DFT results

Calculations on BeGeP$_{2}$(110) [#122] with the study of adsorption in HSE06 (starting from r2SCAN's structures) yield a CO adsorption energy (HSE06) of -0.64 eV. Calculations on Ga$_{2}$MgSiN$_{4}$ [#121] with r²SCAN yield an elongation of the Wulff polyhedron of 1, a flatness of the equilibrium crystal shape of 1.01, a fraction of the Wulff shape covered by the predominant {hkl} family of 62 %, a Wulff-averaged surface energy of 2.18 J m-2, an E$_{form}$ (5 nm NP) of -0.785 eV per atom and a sphericity of the Wulff shape of 0.908.